DFT results

Si(100)-(2×1), with one Br on each dimer atom, etch step (*Si)SiBr3 → *SiBr + SiBr2(g) (SiBr2 leaving; once the site has reacted with 2 HBr), 1.18 nm² cell | transition-state theory on r2SCAN+rVV10 (remark: this method missed its lab check on barriers; includes the strain of a crowded layer) | log10 of the rate constant of the barrier-crossing step at 25 °C, with k in s⁻¹ -7.3 | log10 of the rate constant of the barrier-crossing step at 250 °C, with k in s⁻¹ 1.6 | log10 of the rate constant of the barrier-crossing step at 600 °C, with k in s⁻¹ 6.4